First-principles data

Within vdW-DF, a sheet of SnPtS4 (C2/m) (2 layers) is found to have an electron affinity (EA) of 5.29 eV.
Within PET-OMat-S (machine-learned potential), Sb4SeTe5 (C2/m) (remark: doubtful: it relaxed to a cell whose proportions differ from the given one's by over 8%; without LO-TO splitting) is found to have a highest optical phonon frequency at Γ of 177 cm⁻¹.
A nitrogen dopant on a carbon site (next to 4 V and 2 Zr) in tetragonal C₂VZr (No. 123) (sublattice concentration 1/16) was studied in PET-OMAD-S (machine-learned potential), where its substitutional energy equals -2.03 eV.
Within PBEsol, rhombohedral Ge₂SbV (No. 160) is found to have a frequency of the lowest Γ-point optical mode (negative values denote imaginary frequencies) of 86.47 cm⁻¹.
Within PBE+D3(BJ), monoclinic BiSb₃Se₃Te₃ (No. 8) is found to have a theoretical largest gap near EF of 0.224 eV and a theoretical E_gap (HOMO-LUMO) of 0.224 eV.
The (100) surface of TiCrO4 (Cmmm) (9.6 Å film) was studied in PBEsol, where its magnetic moment equals 0.33 Bohr magnetons per atom.
Within PBE, LaLuZr2O7 (Imma) (remark: doubtful: it includes the strain energy of another functional's geometry) is found to have an enthalpy of formation of -3.45 eV/atom.
Within r2SCAN, a (10-10) film of PtSb (approx. thickness 11 Å, Pb instead of the outermost Sb) is found to have a density of states within about 0.2 eV of the Fermi energy of 0.451 states/eV per atom.
Within r2SCAN, a (11-20)-oriented rhombohedral LiO₃Sb surface (No. 148) (7.8 Å thick) is found to have an E_surf of 1.43 J/m2.
Within PBE, a (1 1 0)-oriented orthorhombic GeNiPdSi surface (No. 25) (7.0 Å thick) is found to have an E_vac − EF of 4.59 eV.
Within PBE, a silicon dopant on an aluminum site in rhombohedral AlInO₃ (No. 161) (sublattice concentration 1/8) is found to have a substitutional energy of 2.41 eV.
A bromine dopant on a sulfur site in tetragonal As₂Li₂Mg₃S (No. 123) (sublattice concentration 1/4) was studied in PET-MAD-S 1.6 (machine-learned potential), where its substitutional energy equals 0.73 eV.
Within r2SCAN, a sheet of MoTe₂ is found to have an electron affinity (EA) of 3.85 eV.
A carbon dopant on a nitrogen site (site 2 of 4) in monoclinic AlN₃Sc₂ (No. 10) (8.33% C substitution) was studied in PBE, where its length of lattice vector a equals 5.408 Å, its unit cell dimension b equals 3.119 Å, its c-axis lattice parameter equals 7.633 Å, its average distance from the dopant site to its 6 nearest neighbors equals 2.200 Å and its relative change in mean atomic volume equals 0.961 %.
Within PBE+D3(BJ), a sheet of monoclinic Ga₂In₄Se₅Te (No. 8) (1L) is found to have an enthalpy of formation of -0.38 eV/atom.
A neutral Te interstitial in As2Te3 (C2/m) (30-atom cell, Te-rich) was studied in r2SCAN+D3(BJ)-ATM (remark: doubtful), where its formation enthalpy equals 2.16 eV.
Within PBE, Pd2GeSi (Pmn21) is found to have a density of states within about 0.2 eV of the Fermi energy of 0.268 states/eV per atom.
Within PBEsol, the (100) surface of PbCaH4 (Pmn21) (9.0 Å film) is found to have an E_surf of 0.36 J/m2.
Within LDA, rhombohedral AsP₃ (No. 166) is found to have an enthalpy of formation of 0.00 eV/atom.
Within PBE, a (11-20)-oriented rhombohedral GaIn₄P₅ surface (No. 160) (4.2 Å thick) is found to have an ionization potential of 5.47 eV.
Within HSE06@PBE, a sheet of MoSeTe (P3m1) (2 layers) is found to have a theoretical energy gap of 1.16 eV.
A (111) film of Mo (approx. thickness 13 Å, Nb instead of the outermost Mo) was studied in PBE, where its density of states within about 0.2 eV of the Fermi energy equals 0.956 states/eV per atom.
Within PBE+D3(BJ), tetragonal Al₂BiSb (No. 99) is found to have a theoretical density of 6.010 g/cm^3, an average nearest-neighbor distance ⟨dNN⟩ of 2.795 Å and an Al–neighbour distance averaged over the 12 closest atoms of 3.363 Å.
a (0001)-oriented hexagonal Na₃Sb surface (No. 194) (14.3 Å thick) was studied in PBE+D3 (remark: doubtful: it includes the strain energy of another functional's geometry), where its E_surf equals 0.45 J/m2.
A neutral palladium antisite on the silicon site (next to 4 Pd and 5 Pt) in orthorhombic PdPtSi (No. 38) (36-atom supercell) was studied in r2SCAN+rVV10, where its density of states within about 0.4 eV of the Fermi energy equals 0.316 states/eV per atom.
A sheet of 4H-S₂Sn (No. 186) (2-layer-thick film) was studied in PBEsol+D3(BJ), where its cleavage energy Ecl equals 0.62 J/m2.
A bismuth dopant on a niobium site in trigonal C₄NbTaW₂ (No. 156) (sublattice concentration 1/4) was studied in PBEsol, where its length of lattice vector a equals 3.112 Å, its c-axis lattice parameter equals 10.63 Å, its average distance from the dopant site to its 6 nearest neighbors equals 2.406 Å and its relative change in mean atomic volume equals 3.060 %.
monoclinic N₂OSiZr (No. 8) was studied in SevenNet-0 (machine-learned potential), where its enthalpy of formation equals -1.72 eV/atom.
monoclinic Ge₂N₄Sn (No. 11) was studied in PET-OMAD-S (machine-learned potential), where its enthalpy of formation equals -0.03 eV/atom.
a (1 0 0)-oriented orthorhombic ClCsO₃ surface (No. 31) (16.4 Å thick) was studied in PBE, where its E_surf equals 0.12 J/m2.
Within MACE-MPA-0 (machine-learned potential), a neutral missing gallium atom in zinc-blende GaSb (No. 216) (32-site supercell, μ_Sb at the Sb-rich limit) is found to have a formation enthalpy of 1.05 eV.
Within r2SCAN+rVV10, a sheet of rhombohedral ClY (No. 166) (3-layer-thick film) is found to have a theoretical energy gap of 0.00 eV.